DFT results

Crystal & Symmetry & System & Method & Remark & Result \\
\hline
trigonal Al$_{3}$PAsSb & #156 & +1.6% (11$\bar{2}$0) biaxial strain & DFT (PBEsol) & without LO-TO splitting & maximum zone-center phonon frequency (no LO-TO splitting) 410 1/cm \\
TiAg3 & P63/mmc & +2% biaxial strain in the (0001) plane & r2SCAN meta-GGA & - & theoretical bandgap energy 0.0 eV \\
orthorhombic In$_{2}$STe$_{2}$ & #44 & - & HSE06 hybrid DFT & - & formation energy per atom -0.5 eV per atom \\
Cs4AuCuAs2 & C2/m & - & r2SCAN meta-GGA & doubtful & static dielectric constant κ 12 \\
orthorhombic B$_{4}$P$_{3}$N & #44 & +3% (010) biaxial strain & r²SCAN+rVV10 & - & longest center-to-vertex distance in the B coordination polyhedron 1.865 Å; (010) out-of-plane strain 0.324 % \\
hexagonal TiSi$_{2}$C$_{3}$ & #186 & uniaxially strained by +2% along [0001] & HSE06 hybrid DFT & - & theoretical bandgap energy 1.7 eV \\
orthorhombic RuV$_{3}$ & #63 & - & HSE06 hybrid DFT & - & electronic DOS in a window of about ±0.2 eV centered on the Fermi energy 0.345 states/eV per atom \\
Ba3SrTa2O9 & P-3m1 & - & MACE-MPA-0 (machine-learned potential) & without LO-TO splitting & maximum zone-center phonon frequency (no LO-TO splitting) 801 1/cm \\
cubic ordered MgS$_{0.25}$Se$_{0.75}$ & #221 & uniaxially strained by -1.5% along [001] & PET-OMat-S (machine-learned potential) & - & volume 20 Å³ per atom \\
monoclinic Sc$_{2}$YLaGe$_{2}$O$_{10}$ & #5 & - & B3PW91 & doubtful: it includes the strain energy of another functional's geometry & energy relative to the composition-weighted average of LaScGeO$_{5}$ and YScGeO$_{5}$ in their C2/c forms 0.444 meV per atom \\
KNa3H2O2Cl2 & Pm & - & MACE-MPA-0 (machine-learned potential) & - & bulk modulus B 22 GPa \\
orthorhombic CuCsClBr & #63 & - & AM05 & - & formation energy per atom -1.1 eV per atom \\
orthorhombic ordered Cd$_{0.5}$Hg$_{0.25}$Zn$_{0.25}$Te & #25 & - & DFT (PBEsol) & without LO-TO splitting & maximum zone-center phonon frequency (no LO-TO splitting) 173 1/cm \\
cubic GaAu$_{2}$Mn & #225 & uniaxially strained by -1.2% along [110] & r²SCAN+rVV10 & - & theoretical bandgap energy 0.0 eV \\
orthorhombic Rb$_{2}$TeS$_{2}$ & #36 & +3% (001) biaxial strain & B3PW91 & - & theoretical bandgap energy 2.3 eV \\
monoclinic Hg$_{4}$Mg$_{2}$Se$_{5}$S & #8 & -0.75% (100) biaxial strain & r2SCAN meta-GGA & - & lowest optical phonon frequency at Γ (imaginary shown as negative) 21.34 1/cm \\